Simulation summary

When Pd8Ga2Ge in Immm is calculated with PBEsol, the mean atomic volume is 14.7 A^3/atom.

When the P_Se defect (next to 2 Hf and 1 V) in V2ZrHf2Se10 in C2/m, no. 12 (5% P-doped) is calculated with MGGAC (remark: doubtful: the cells may differ in a second way, such as a distortion that only some of them made, so their differences needn't come from the stated change), the near-Fermi-level density of states (DOS, window half-width ≈ 0.4 eV) is 0.306 states/eV per atom, the spin polarisation near the Fermi level is 47.82 % and the total magnetic moment per cell is 3.672 Bohr magnetons.

When Sn3ZnMg4 (110) in P4/mmm, no. 123 (4.5 Å thick film) is calculated with PBEsol (remark: doubtful), the near-Fermi-level density of states (DOS, window half-width ≈ 0.2 eV) is 0.443 states/eV per atom.

When Pt2Mo in C2/m, no. 12 is calculated with vdW-DF-C09, the near-Fermi-level density of states (DOS, window half-width ≈ 0.4 eV) is 0.603 states/eV per atom.